Computed values

With HSE06, we obtain for CaGe<sub>2</sub> (P-3m1) a N(E) within ~0.4 eV of E<sub>F</sub> of 0.173 states/eV per atom.
With PBEsol, we obtain for Au<sub>Pt</sub> in Ca<sub>3</sub>Pt<sub>6</sub>PdB<sub>2</sub> (C2/m) (site fraction 1/18) a N(E) within ~0.4 eV of E<sub>F</sub> of 0.251 states/eV per atom.
With PBEsol, we obtain for Pt<sub>3</sub>Au<sub>2</sub> (P-3m1) a N(E) within ~0.4 eV of E<sub>F</sub> of 0.961 states/eV per atom.
Calculations on Ag<sub>Ti</sub> (site 2 of 3) in Ti<sub>3</sub>TaAl<sub>2</sub>C<sub>2</sub> (P3m1) (site fraction 1/12) with HSEsol yield a N(E) within ~0.4 eV of E<sub>F</sub> of 0.371 states/eV per atom.
With MS1, we obtain for Nb<sub>Ti</sub> (site 3 of 7) in Ti<sub>7</sub>Cu<sub>3</sub>Al<sub>4</sub> (P4mm) (x_Nb = 7.14%) a N(E) within ~0.4 eV of E<sub>F</sub> of 0.862 states/eV per atom.
With HSE06, we obtain for Y substituting for Ca in Ca2IrSn8 (P4/mmm) (1 in 8) a N(E) within ~0.4 eV of E<sub>F</sub> of 0.310 states/eV per atom.
Calculations on In substituting for Al in Ca2MgAl3 (R-3m) (1 in 24) with HSE03 yield a N(E) within ~0.4 eV of E<sub>F</sub> of 0.478 states/eV per atom.
Calculations on Co<sub>3</sub>AgPd<sub>2</sub>Sb<sub>6</sub> (R-3) with r²SCAN+rVV10 yield a N(E) within ~0.4 eV of E<sub>F</sub> of 0.581 states/eV per atom and a mixing energy relative to CoPdSb<sub>2</sub> and CoAgSb<sub>2</sub> in the P-3m1 structure of 8.476 meV/atom.
With PBEsol, we obtain for a neutral Sr vacancy (site 1 of 7) in BaSr15 (P4/mmm) (32-atom cell) a N(E) within ~0.4 eV of E<sub>F</sub> of 1.408 states/eV per atom.
Calculations on S<sub>Se</sub> (site 1 of 2) in 3R-NbSe<sub>2</sub> (R3m) (site fraction 1/32) with rVV10 (remark: doubtful: the cells may differ in a second way, such as a distortion that only some of them made, so their differences needn't come from the stated change) yield a N(E) within ~0.4 eV of E<sub>F</sub> of 0.732 states/eV per atom.
With mBEEF, we obtain for NbRh (Pmma) a N(E) within ~0.4 eV of E<sub>F</sub> of 0.929 states/eV per atom.
Calculations on WMo<sub>2</sub>Ge<sub>4</sub>Si<sub>2</sub> (Fmm2) with HSE06 yield a N(E) within ~0.4 eV of E<sub>F</sub> of 0.092 states/eV per atom.